We ran GGA-PBEsol on a neutral C vacancy in Nb2CuC (P63/mmc) (32-atom cell, from the pure elements) and found that its ΔEf is 2.46 eV.

When the (100) surface of LaVNiP2 (I-4m2) (5.7 Å film) is calculated with r2SCAN+rVV10, the DOS within ~0.2 eV of EF is 0.503 states/eV per atom, the spin polarization near the Fermi level is 25.07 % and the max. atomic spin moment ms is 1.974 Bohr magnetons.

We ran GGA-PBEsol on Mn2Fe5Co (P3m1) and found that its unit cell dimension a is 2.436 angstrom, its unit-cell parameter c is 15.46 angstrom, its density ρ is 9.368 g cm⁻³, its average nearest-neighbor distance ⟨dNN⟩ is 2.380 angstrom and its minimum interatomic distance is 2.366 angstrom.

We ran GGA-PBEsol on the nickel tin antimonide NiSnSb2 (P3m1, trigonal) and found that its computed band gap Eg is 0.00 eV.